Co$_{2}$Fe$_{2}$GaIr$_{2}$Si (P$\bar{4}$m2, #115) by LDA => min. optical phonon freq. at Γ (imag. as negative) 89.45 cm⁻¹